DFT results

formula	space group	system	theory	result
Ca2HfZrSbP3	Pm	+1% biaxial strain in the (001) plane	r²SCAN	distance from Hf to its farthest first-shell neighbor 2.891 Å; lattice strain Δd/d_0 of the (001) planes -0.786 %
orthorhombic Hf3ZrTi2Au3Cu3	Cmm2	under uniaxial strain of -1.2% in the [001] direction	r²SCAN	distance from Hf to its farthest first-shell neighbor 3.378 Å; average Poisson strain 0.456 %
orthorhombic HfMoGe	Pnma	under uniaxial strain of +1.5% in the [010] direction	r²SCAN	distance from Hf to its farthest first-shell neighbor 3.145 Å; average Poisson strain -0.508 %
orthorhombic ordered Hf0.5Zr0.5O2	Pmn21	under uniaxial strain of +3% in the [100] direction	r²SCAN	distance from Hf to its farthest first-shell neighbor 2.641 Å; average Poisson strain -0.679 %
orthorhombic HfZrCo2Zn	Imm2	under uniaxial strain of +0.75% in the [010] direction	r²SCAN	distance from Hf to its farthest first-shell neighbor 3.355 Å; average Poisson strain -0.221 %
orthorhombic ScHf4Ti	Amm2	-	r²SCAN	distance from Hf to its farthest first-shell neighbor 3.237 Å
monoclinic HfMoSn2S8	C2/m	under 0.5 GPa pressure	r²SCAN	distance from Hf to its farthest first-shell neighbor 2.552 Å; relative volume variation -1.241 %
orthorhombic Hf2ZrTiO8	Cmm2	+2.4% biaxial strain parallel to (001)	r²SCAN	distance from Hf to its farthest first-shell neighbor 2.147 Å; lattice strain Δd/d_0 of the (001) planes -1.380 %
monoclinic Na2CaHfTe4	P2/m	under 2 GPa pressure	HSE	distance from Hf to its farthest first-shell neighbor 2.926 Å; relative volume variation -5.671 %
Hf2TiCoV4Ge4	Amm2	-	r²SCAN	distance from Hf to its farthest first-shell neighbor 2.663 Å
monoclinic Mg6Hf2ZrIn3	C2/m	under 8 GPa pressure	r²SCAN	distance from Hf to its farthest first-shell neighbor 3.027 Å; relative volume variation -8.821 %
orthorhombic HfTiPd2W2	Imm2	under uniaxial strain of +0.75% in the [010] direction	r²SCAN	distance from Hf to its farthest first-shell neighbor 3.278 Å; average Poisson strain -0.201 %
HfTiSe2Te2	P2/m	-1% uniaxial strain along [010]	rVV10	distance from Hf to its farthest first-shell neighbor 2.895 Å; average Poisson strain 0.329 %
orthorhombic Hf2N2S	Immm	under uniaxial strain of -2.4% in the [010] direction	GGA-PBEsol	distance from Hf to its farthest first-shell neighbor 2.122 Å; average Poisson strain 0.750 %
HfNi5	Cmmm	-1.5% biaxial strain in the (100) plane	r²SCAN	distance from Hf to its farthest first-shell neighbor 2.593 Å; lattice strain Δd/d_0 of the (100) planes 1.782 %
orthorhombic Rb2Cu2HfS4	C222	under uniaxial strain of +1.5% in the [001] direction	HSE	distance from Hf to its farthest first-shell neighbor 2.380 Å; average Poisson strain -0.301 %